Compound & Space group & Functional & Result \\
\hline
MnFeSi & P-62m & PBEsol & single-crystal elastic constant C13 170.6 GPa; single-crystal elastic constant C33 194.4 GPa; single-crystal elastic constant C44 135.2 GPa; maximum spin magnetic moment on a single atom 2.623 μB; Poisson's ratio ν$_{H}$ in the Hill approximation 0.314; polycrystalline P-wave velocity 6.735 km/s \\
K$_{5}$PtAuO$_{2}$ & P4/mmm & PBEsol & single-crystal elastic constant C13 9.34 GPa; single-crystal elastic constant C33 76.73 GPa; single-crystal elastic constant C44 8.08 GPa; Poisson's ratio ν$_{H}$ in the Hill approximation 0.276 \\